With r2SCAN meta-GGA, we obtain for La2O2NF in P-1 a formation energy of -3.2 eV/atom. With r2SCAN meta-GGA, we obtain for CoBr3 in Cmc2_1 a formation energy of -0.4 eV/atom. With r2SCAN meta-GGA, we obtain for Ni8H in Fm-3m a formation energy of 0.0 eV/atom. With r2SCAN meta-GGA, we obtain for NbIr2Sn2Sb in P3m1 a formation energy of -0.4 eV/atom.